r2SCAN+rVV10 gives a free-standing (100) film of 10 cation layers cut from tetragonal (P42/nmc) HfO2 (indexed on a 3.6 × 3.6 × 5.2 Å cell, bare) (remark: this method missed its lab check; it may have no barrier to the lower form; only metastable) a cation layer 1–2 spacing change vs. bulk (layer 1 at surface, avg. of both sides) of -15.5 %, a cation layer 2–3 spacing change vs. bulk (layer 1 at surface, avg. of both sides) of 8.9 %, a cation layer 3–4 spacing change vs. bulk (layer 1 at surface, avg. of both sides) of -2.2 %, a cation layer 4–5 spacing change vs. bulk (layer 1 at surface, avg. of both sides) of 1.0 % and a cation layer 5–6 spacing change vs. bulk (layer 1 at surface, avg. of both sides) of -0.1 %.